Calculated properties

With rev-vdW-DF2, we obtain for the reaction Si2H6* → 2 SiH3* on Si-terminated IrSi(011) (axes b < a < c) precovered with 7.6 Si per nm² (periodic surface cell of 1.57 square nanometres) a Si-Si distance in the transition state (breaking bond) of 2.47 Å, a magnitude of the transition state's imaginary frequency (rigid slab) of 159 cm-1, a net Bader charge on the adsorbate in the transition state of 0.00 e and a zero-point correction to the forward barrier of -0.03 eV.

Calculations on the SiH₃SiHSiH₃* → SiH₃SiH* + SiH₃* step on the Ni/Si-terminated NiSi(010) slab (bulk axes ordered b < a < c) with rev-vdW-DF2 (remark: the surface itself rearranges) yield a Si-Si distance in the transition state (breaking bond) of 3.26 Å, a magnitude of the transition state's imaginary frequency (rigid slab) of 88 cm-1, a net Bader charge on the adsorbate in the transition state of 0.41 e and a zero-point correction to the forward barrier of -0.01 eV.

With rev-vdW-DF2, we obtain for the reaction Si₃H₈* → SiH₃SiH₂* + SiH₃* on Si-terminated C54-TiSi₂(111) precovered with 1.7 C₆H₆ per nm² (periodic surface cell of 1.82 square nanometres) a Si-Si distance in the transition state (breaking bond) of 3.27 Å, a magnitude of the transition state's imaginary frequency (rigid slab) of 118 cm-1, a net Bader charge on the adsorbate in the transition state of -0.75 e and a zero-point correction to the forward barrier of -0.08 eV.

With rev-vdW-DF2, we obtain for the Si₃H₈* → SiH₃SiH₂* + SiH₃* step on a mixed Co/Si-terminated CoSi(100) slab carrying 3.4 co-adsorbed CO per nm² (periodic surface cell of 1.17 square nanometres) (remark: the barrier may be too low, as DFT didn't follow the whole path) a Si-Si distance in the transition state (breaking bond) of 3.44 Å, a magnitude of the transition state's imaginary frequency (rigid slab) of 67 cm-1, a net Bader charge on the adsorbate in the transition state of 0.32 e and a zero-point correction to the forward barrier of 0.02 eV.